With GGA-PBE, we obtain for VWHfC₃ [P3m1, No. 156] a formation energy per atom of -0.4 eV per atom.

With GGA-PBEsol, we obtain for ZrO2 [P42/nmc] a formation energy per atom of -3.5 eV per atom. Measurements on ZrO2 (phase not stated) find a formation enthalpy of -1100.6 kJ/mol (298 K).

Calculations on ScSbSe₂Te [R3m, No. 160] with AM05 (remark: doubtful: it includes the strain energy of another functional's geometry) yield a formation energy per atom of -0.9 eV per atom.

Calculations on Ta6B4AlSi [C2/m] with GGA-PBE (remark: doubtful: it includes the strain energy of another functional's geometry) yield a formation energy per atom of -0.4 eV per atom.

With revPBE, we obtain for NbTaLiNaO₆ [R3, No. 146] a formation energy per atom of -2.5 eV per atom.

With r²SCAN+rVV10, we obtain for GeSb₂Se₂Te₂ [R3m, No. 160] a formation energy per atom of -0.2 eV per atom.

Calculations on In2GaP2Sb [P3m1] with WC (remark: doubtful: it includes the strain energy of another functional's geometry) yield a formation energy per atom of -0.1 eV per atom.

With GGA-PBEsol, we obtain for Al₂GaInSe₆ [R3, No. 146] a formation energy per atom of -0.6 eV per atom.